Simulation summary

r2SCAN gives AgGa₃P₂Se₂ (P-4m2) a hole conductivity effective mass (directional harmonic mean) of 0.306 m₀. r2SCAN gives Rb₃Cr₃Te₅S (Cm) (remark: doubtful: two programs disagree under PBEsol) a hole conductivity effective mass (directional harmonic mean) of 0.777 m₀. TASK predicts that Ba₃NF₃ (Pm-3m) has a hole conductivity effective mass (directional harmonic mean) of 0.539 m₀. LDA predicts that CsNbCl₆ (caesium hexachloroniobate(V)) (R-3) (remark: doubtful) has a hole conductivity effective mass (directional harmonic mean) of 1.653 m₀. LDA gives ordered Hf₀.₇₅Ti₀.₂₅RhBi (P-43m) a hole conductivity effective mass (directional harmonic mean) of 0.302 m₀. mBEEF predicts that ScNaTe₂ (R3m) (remark: doubtful) has a hole conductivity effective mass (directional harmonic mean) of 0.368 m₀. PBEsol+D3 predicts that BaCa3H4N4 (I4mm) has a hole conductivity effective mass (directional harmonic mean) of 0.958 m₀. MS0 gives CsRb₂Au₃As₂ (R-3m) a hole conductivity effective mass (directional harmonic mean) of 0.615 m₀. MS0 predicts that Ba₂ZrSnO₆ (P4/mmm) has a hole conductivity effective mass (directional harmonic mean) of 1.517 m₀. PBEsol gives ordered Mg₀.₅Zn₀.₅Se (R3m) a hole conductivity effective mass (directional harmonic mean) of 0.309 m₀, a GH of 19.78 GPa, an isotropic Young's modulus in the Voigt–Reuss–Hill (VRH) scheme of 53.04 GPa, a second-order elastic constant C11 of 87.49 GPa and a second-order elastic constant C12 of 40.91 GPa. r2SCAN+SOC predicts that CsTlCu₂Cl₄ (I222) has a hole conductivity effective mass (directional harmonic mean) of 2.202 m₀. r2SCAN predicts that Na₄AuBr₃ (Cmmm) has a hole conductivity effective mass (directional harmonic mean) of 0.821 m₀. r2SCAN gives Sc₂AsPO₆ (R3m) a hole conductivity effective mass (directional harmonic mean) of 4.664 m₀, a highest Gamma-point phonon wavenumber of the calculated cell of 850.0 cm⁻¹ and an enthalpy of mixing ΔH_mix from the R3m end members ScAsO₃ and ScPO₃ of 4.131 meV/atom. r2SCAN gives Hg₂MgTe₃ (Imm2) a hole conductivity effective mass (directional harmonic mean) of 0.161 m₀. r2SCAN gives KTlCu₂Cl₄ (I222) a hole conductivity effective mass (directional harmonic mean) of 1.677 m₀. LDA predicts that KSeO₂Cl (P2₁/m) (remark: doubtful) has a hole conductivity effective mass (directional harmonic mean) of 0.764 m₀. PBEsol predicts that CsCuTe (P6₃/mmc) has a hole conductivity effective mass (directional harmonic mean) of 0.174 m₀, a GH of 18.20 GPa, an isotropic Young's modulus in the Voigt–Reuss–Hill (VRH) scheme of 45.98 GPa, a second-order elastic constant C11 of 72.44 GPa and a second-order elastic constant C12 of 31.58 GPa. PBEsol gives ordered Mg₀.₅Hg₀.₂₅Zn₀.₂₅Te₀.₂₅S₀.₇₅ (Cm) a hole conductivity effective mass (directional harmonic mean) of 0.377 m₀, a GH of 18.44 GPa, an isotropic Young's modulus in the Voigt–Reuss–Hill (VRH) scheme of 49.77 GPa, a highest Gamma-point phonon wavenumber of the calculated cell of 338.9 cm⁻¹, an enthalpy of mixing ΔH_mix from the I-42m end members Mg₂HgZnS₄ and Mg₂HgZnTe₄ of 24.71 meV/atom and a Poisson's ratio (Voigt–Reuss–Hill average) of 0.350. PBEsol gives ordered CaGa₂Se₁.₅S₂.₅ (Pm) (remark: doubtful) a hole conductivity effective mass (directional harmonic mean) of 0.632 m₀. mTASK gives BeHgZn₂Te₄ (I-4) a hole conductivity effective mass (directional harmonic mean) of 0.249 m₀. HSE06 gives ordered Cd₀.₂₅Hg₀.₅Zn₀.₂₅Te₀.₂₅S₀.₇₅ (Cm) a hole conductivity effective mass (directional harmonic mean) of 0.216 m₀ and an enthalpy of mixing ΔH_mix from the Cm end members CdHg₂ZnTe₄ and CdHg₂ZnS₄ of 59.17 meV/atom. r2SCAN+rVV10 predicts that Cu₂CdSiS₃Se (Cm) has a hole conductivity effective mass (directional harmonic mean) of 0.525 m₀. OFR2 predicts that ScGaSe₂O₆F₂ (Pm) (remark: doubtful) has a hole conductivity effective mass (directional harmonic mean) of 2.298 m₀. LDA gives ordered Cd₀.₅Zn₀.₅S₀.₂₅Se₀.₇₅ (P3m1) a hole conductivity effective mass (directional harmonic mean) of 0.232 m₀. PBEsol+D3(BJ) predicts that Mg2Cd2SeS3 (P1) has a hole conductivity effective mass (directional harmonic mean) of 0.577 m₀. PBEsol+U gives CuAuAl₂S₄ (I-4) a hole conductivity effective mass (directional harmonic mean) of 0.788 m₀ and a highest Gamma-point phonon wavenumber of the calculated cell of 450.6 cm⁻¹. r2SCAN gives CsRbThSnS4 (P2/m) a hole conductivity effective mass (directional harmonic mean) of 0.593 m₀. rVV10 gives GdFClI (R3m) (remark: doubtful) a hole conductivity effective mass (directional harmonic mean) of 0.674 m₀. LAK gives ordered In₀.₂₅Ga₀.₂₅Al₀.₅Sb (Amm2) a hole conductivity effective mass (directional harmonic mean) of 0.146 m₀. PBEsol gives Ge3SeTe2 (P3m1) (remark: doubtful) a hole conductivity effective mass (directional harmonic mean) of 0.087 m₀. HISS predicts that AuAgCl₆ (R-3) (remark: doubtful) has a hole conductivity effective mass (directional harmonic mean) of 2.079 m₀. TM predicts that H6O2ICl (R3m) (remark: doubtful) has a hole conductivity effective mass (directional harmonic mean) of 2.103 m₀.